We ran ωB97M(2)//PBE0-D3(BJ) on the gas-phase reaction TeMe(OMe) → TeMe + OMe (remark: not checked against measurements; spin-orbit coupling is treated only roughly) and found that its bond dissociation enthalpy at 298 K is 214.6 kJ mol⁻¹. When the gas-phase reaction InH2(OMe) → InH2 + OMe is calculated with r2SCAN-D4//PBE0-D3(BJ) (remark: not checked against measurements), the bond dissociation enthalpy at 298 K is 304.8 kJ mol⁻¹. When the gas-phase reaction MoO2(NH2)2 → MoO2(NH2) + NH2 is calculated with r2SCAN-D4//PBE0-D3(BJ) (remark: not checked against measurements), the bond dissociation enthalpy at 298 K is 368.3 kJ mol⁻¹. We ran r2SCAN-D4//PBE0-D3(BJ) on the gas-phase reaction Ti(NCO)(NMe2)3 → Ti(NMe2)3 + NCO (remark: not checked against measurements) and found that its bond dissociation enthalpy at 298 K is 487.2 kJ mol⁻¹. When the gas-phase reaction GaBr3(AsH3) → GaBr3 + AsH3 is calculated with CCSD(T)//PBE0-D3(BJ), the bond dissociation enthalpy at 298 K is 46.5 kJ mol⁻¹. We ran r2SCAN-D4//PBE0-D3(BJ) on the gas-phase reaction Ti(NHtBu)(OMe)3 → Ti(OMe)3 + NHtBu (remark: not checked against measurements) and found that its bond dissociation enthalpy at 298 K is 323.8 kJ mol⁻¹. We ran ωB97M-V//PBE0-D3(BJ) on the gas-phase reaction P(SiMe3)3 → P(SiMe3)2 + SiMe3 and found that its bond dissociation enthalpy at 298 K is 340.2 kJ mol⁻¹, its reaction Gibbs free energy at 298 K and 1 bar is 277 kJ mol⁻¹, its reaction Gibbs free energy at 500 K and 1 bar is 233 kJ mol⁻¹ and its reaction Gibbs free energy at 700 K and 1 bar is 191 kJ mol⁻¹. We ran r2SCAN-D4//PBE0-D3(BJ) on the gas-phase reaction La(dmae)3 → La(dmae)2 + dmae (dmae: 2-dimethylaminoethoxo) (remark: not checked against measurements; the functionals disagree widely) and found that its bond dissociation enthalpy at 298 K is 469.4 kJ mol⁻¹. When the gas-phase reaction GeCl(NH2)3 → Ge(NH2)3 + Cl is calculated with ωB97M(2)//PBE0-D3(BJ), the bond dissociation enthalpy at 298 K is 417.7 kJ mol⁻¹. When the gas-phase reaction GaF2Cl → GaFCl + F is calculated with r2SCAN-D4//PBE0-D3(BJ) (remark: not checked against measurements), the bond dissociation enthalpy at 298 K is 495.3 kJ mol⁻¹. We ran ωB97M(2)//PBE0-D3(BJ) on the gas-phase reaction Si(OMe)3(OiPr) → Si(OMe)2(OiPr) + OMe (remark: not checked against measurements) and found that its bond dissociation enthalpy at 298 K is 520.2 kJ mol⁻¹. We ran PBE0-D3(BJ) on the gas-phase reaction Sn(OiPr)4 → Sn(OiPr)3 + OiPr (remark: not checked against measurements) and found that its bond dissociation enthalpy at 298 K is 302.6 kJ mol⁻¹ and its entropy change of the reaction at 298 K and 1 bar is 208 J/(mol K).